DFT results

amorphous SiO2 with 4.1 OH per nm², band of the antisymmetric C-H stretch of CH2 bonded to C and O (mixed with the antisymmetric C-H stretch of CH3 bonded to C; one mode per cell) at the reacting site after the step O-H* + SiMe3(OEt) → O-SiMe2(OEt)* + CH4, 1.5 nm² cell | r²SCAN+rVV10 (remark: such values missed their lab check in r2SCAN+rVV10; one small patch, and a learned potential made the glass; the product may have lower forms) | harmonic wavenumber: 3082 cm-1 | anharmonic wavenumber (Morse estimate): 2955 cm-1 | harmonic wavenumber with D in place of H: 2284 cm-1